Simulation summary

Within r2SCAN on r2SCAN+rVV10 geometries, an unsupported 6-cation-layer (001) slab cleaved from ferroelectric o-Hf₀.₅Zr₀.₅O₂ (Pca21) (polar axis c, Hf and Zr in alternate planes, at -3% biaxial strain, bare, faces named by its polarization as cut) (remark: not checked against measurements; the film left that phase as it relaxed, and what it became depends on the search) is found to have a surface excess energy per unit area, averaged over both sides and referenced to the equally strained crystal of 1.412 J m⁻², an excess energy over the strain-free bulk monoclinic polymorph (P21/c) of 531.4 meV per cation and a vacuum-level shift on going from the negatively to the positively polarised face of 0.00 eV.
scandium at the (101̄2)[12̄10] symmetric tilt grain boundary in hcp ruthenium (A = 0.69 nm² per solute) was studied in RPBE (remark: only its sign in r2SCAN was checked against measurements), where its ΔW_sep per solute atom (Rice-Wang), solute at the most stable site of either fracture surface, negative for embrittlement equals -0.99 eV.
The point defect Alᵢ in PtAl₂ in No. 225 was studied in RPBE + defect scattering theory (remark: not checked against measurements), where its dilute-limit defect resistivity per at.% equals 2.90 μΩ cm per at.%.
A Ga atom (bonded to 4 O; 3.61 Å from the defect) at interstitial H (charge -1; as H on metal; nearest metals In at 1.7 Å, Ga at 2.7 Å, Zn at 3.0 Å, Zn at 3.3 Å and Ga at 3.5 Å) in amorphous InGaZnO4 of low density (5.24 g/cm³) was studied in DFT (r2SCAN) (remark: not checked against measurements; a learned potential made the glass; usually not the lowest form at this charge; without the cell's charged background, about 0.2 eV higher per unit of positive charge; with the core hole its sign may differ), where its Ga 1s binding energy shift without final-state effects, relative to the Ga average in the defect-free film equals 0.07 eV and its Ga 1s binding energy shift in the initial-state approximation, relative to the same atom without the defect equals 0.02 eV.
The reaction Ge2H6(g) → GeH3* + GeH3* (dissociative adsorption) at the two atoms of one dimer (bare Si and bare Si) on otherwise Cl-passivated Si(001)-2×1 surface (2.36 nm² surface cell) was studied in HSE06-D3(BJ)//r2SCAN+rVV10 (remark: not checked against measurements), where its pre-reaction adsorption energy, negative when bound equals -0.97 eV and its E(product) − E(separated reactants) equals -2.89 eV.
The band of the torsion of CH3 bonded to N (mixed with the torsion of CH3 bonded to C; one mode per cell) at the reacting site after the step N-H* + Hf(NEtMe)4 → N-Hf(NEtMe)3* + HNEtMe on NH₂/H-terminated AlN(101̄0) (one NH₂ on each surface Al, one H on each surface N) (cell area 0.9 nm²) was studied in DFT (PBEsol) (remark: not checked against measurements; the product may have lower forms; less sure, as it couples to atoms that were held; rough, from few k-points), where its infrared band strength per cell, summed over the two in-plane axes equals 5.9 km/mol.
an antiparallel bilayer of H-WTe2 on H-MoTe2 midway between AbA BaB and AbA CbC stacking (stacking sequence read from the bottom up, capital letters denote anions, lattice-matched by strain) was studied in HSE06-D3(BJ) on r2SCAN+rVV10 geometries (remark: not checked against measurements), where its electrostatic potential step Δφ across the slab (vacuum above minus below) equals 26.5 mV.
the gas-phase dissociation Sc(vinyl)Cl2 → Sc(vinyl)Cl + Cl was studied in ωB97M-V//ωB97X-D3(BJ) (remark: not checked against measurements), where its bond dissociation energy (BDE) at 0 K equals 5.23 eV.
Within r2SCAN on r2SCAN+rVV10 geometries, substitutional La on the Zr site with a paired O vacancy at the 180° domain boundary on the (010) plane in polar Pca2₁ ZrO₂ (wall: locally Pbca with tetragonal pattern reversed and polar layers in register, charge: +1, defect positions: (0, 0, 0) and (0.25, -0.25, 0.25) in nonpolar parent cell, site: O (CN 3), wall area per complex: 54 Å², wall motion: O crosses cation plane) (remark: not checked against measurements; the defect's form is only metastable; uncorrected for its images' field, which can attract the wall) is found to have an easier-direction activation barrier for a domain-wall step across the defect of 0.655 eV, a harder-direction activation barrier for a domain-wall step across the defect of 0.820 eV, an overall activation energy for the domain wall to cross the defect, easier direction of 0.848 eV and a largest overall uphill energy for the domain wall to get past the defect, harder of the two directions of 0.920 eV.
An O atom (bonded to 1 Ga and 3 Zn; 2.87 Å from the defect) at an O vacancy (charge 0; the missing O was bonded to 2 Ga and 1 Zn; nearest metals Ga at 1.4 Å, Ga at 1.4 Å, Zn at 2.1 Å, In at 3.1 Å and Zn at 3.2 Å) in amorphous In-Ga-Zn oxide (In:Ga:Zn = 1:1:2) was studied in DFT (r2SCAN) (remark: such values missed their lab check; a learned potential made the glass), where its ¹⁷O QCC (C_Q) equals -2.60 MHz and its asymmetry parameter of the nuclear quadrupole interaction equals 0.60.
Within HSE06+D3(BJ)//r2SCAN+rVV10, a 6-atom Rh cluster on α-cristobalite SiO2(101) with 4.9 F per nm² (lowest form found, unreacted with the surface) (remark: the same calculation in r2SCAN+rVV10 missed its lab check) is found to have an Eb/n relative to isolated gas-phase atoms (positive = bound) of 2.51 eV.
As substituting for one Co atom at a depth of 4.3 Å in Co/Si-terminated CoSi(100) was studied in r2SCAN+rVV10 on rescaled rev-vdW-DF2 geometries (remark: the same calculation in rev-vdW-DF2 missed its lab check on pure metals; the slab may have a lower magnetic state; the clean slab may be magnetic), where its substitutional formation energy E_f (μ_As from gaseous AsH₃ minus 3/2 H₂, μ_Co from ferromagnetic solid Co) equals 4.14 eV.